{"compound": "rhombohedral Zr-Ni-Ga-Al compound ZrNi₄Ga₂Al", "space_group": "#166", "method": "r²SCAN", "interband ε2 (0.5 eV)": 112, "interband ε2 (0.75 eV)": 42, "interband ε2 (1 eV)": 29, "interband ε2 (1.25 eV)": 17, "interband ε2 (1.5 eV)": 13, "interband ε2 (2 eV)": 15}
{"compound": "trigonal Ce6 Mn1 S14 Si2", "space_group": "#143", "method": "r²SCAN shifted to the HSE06 gap", "calculated onset above band gap [eV]": 0.09, "onset of direct absorption at 10 per μm [eV]": 3.17, "direct absorption at 589 nm [per μm]": 0.00, "efficiency of an ideal solar cell 0.5 μm thick by direct absorption [%]": 11.1}